Calculations on a Ga atom (bonded to 4 O; 3.33 Å from the defect) at interstitial H (charge -1; as a hydroxyl; nearest metals Zn at 2.4 Å, Zn at 2.5 Å, Zn at 2.6 Å, In at 3.1 Å and Ga at 3.3 Å) in a-InGaZnO₄ (low density, 5.24 g/cc) with HSE06 on r2SCAN geometries (remark: such values missed their lab check; a learned potential made the glass; metals trap two of the electrons, and in HSE06 such forms are almost never as stable as charge +1; includes a lasting rearrangement of the glass; the sign means little, as η is near 1) yield a C_Q (e²qQ/h) of ⁷¹Ga of -14.7 MHz. Calculations on bis(ethylcyclopentadienyl)ruthenium adsorbed on a full inhibitor layer of butylphosphonic acid (bound by BuPO3H2 + OH* → PC4H10O3* + H2O; 4.5 per nm²), less one molecule per cell, on hydroxylated m-ZrO₂(1̄11) with 4.5 bridging OH/nm² (surface cell area 1.33 nm²) with HSE06-D3(BJ)//r2SCAN+rVV10 (remark: not checked against measurements; the reference layer relaxed to a lower form) yield a molecular adsorption energy (negative if bound) of -0.97 eV. Calculations on SrRu2P2 (I4/mmm) (r2SCAN structure) with LAK + Boltzmann transport with a constant mean free path (remark: not checked against measurements) yield a transverse orbital magnetoresistance Δρ/ρ at Bλ = 100 T nm (averaged over three axes) of 0.35 %, a transverse orbital magnetoresistance Δρ/ρ at Bλ = 1000 T nm (averaged over three axes) of 17 %, a relative resistivity change from orbital motion in a longitudinal magnetic field, averaged over three axes at Bℓ = 100 T nm of 0.054 % and a relative resistivity change from orbital motion in a longitudinal magnetic field, averaged over three axes at Bℓ = 1000 T nm of 1.7 %. Calculations on a 5-layer stack of MoS2 in AbA CaC AcA CaC AcA stacking (stacking written from the bottom layer up, anion sites capitalized) with r2SCAN+rVV10 (remark: not checked against measurements) yield a conduction band minimum at 0.53 of the way along Γ–K relative to the top vacuum level of -4.421 eV, a wavefunction weight on layer 1 from the bottom at the conduction band edge Ec of 4 %, a wavefunction weight on layer 2 from the bottom at the conduction band edge Ec of 21 %, a wavefunction weight on layer 3 from the bottom at the conduction band edge Ec of 35 %, a wavefunction weight on layer 4 from the bottom at the conduction band edge Ec of 29 % and a wavefunction weight on layer 5 from the bottom at the conduction band edge Ec of 10 %. Calculations on the gas-phase reaction B(NMe2)(OH)2 → B(OH)2 + NMe2 with a collision-limit estimate on PBE0-D3(BJ) (remark: not checked against measurements) yield a maximum possible log10 k∞ at 200 °C, k∞ in s⁻¹ of -32.3, a maximum possible log10 k∞ at 300 °C, k∞ in s⁻¹ of -23.3 and a maximum possible log10 k∞ at 400 °C, k∞ in s⁻¹ of -17.0. Calculations on thermal ALD of Ir on Ir(111) from Ir(acac)(CO)2, then AlH3(N(CH3)3) (doses: 10 Pa for 2 s then 100 Pa for 10 s, with 5 s purges, acac: acetylacetonate) with a mean-field microkinetic model on rev-vdW-DF2 (worse than guessing on published processes) (remark: this model missed its lab check; the model has no sink for the precursor's carbon, so any that stays limits growth; by-products leave only because the model's crowding weakens their binding; the cycles deposit an excess of the co-reactant's metal, off the film's composition, with solid AlN favoured; the co-reactant alone keeps depositing its own metal) yield a net Ir GPC at 300 °C of 1.5 atoms/nm². With DD-RSH-CAM, we obtain for the Siᵢ defect in cubic CaF₂ (remark: this charge state isn't settled) a nearest-neighbour Si–F distance, charge state +4 of 1.63 Å, a nearest-neighbour Si–F distance, charge state +2 of 1.77 Å, a nearest-neighbour Si–F distance, charge state 0 of 2.05 Å, a nearest-neighbour Si–F distance, charge state -1 of 1.79 Å, a nearest-neighbour Si–F distance, charge state -2 of 1.91 Å and a nearest-neighbour Si–Ca distance, charge state -3 of 2.64 Å. With rev-vdW-DF2, we obtain for the dissociation of adsorbed SiN into adsorbed N and Si on Al-terminated Al₃Ta(110) (remark: not checked against measurements) a reaction energy for separately adsorbed reactants and products of 0.90 eV.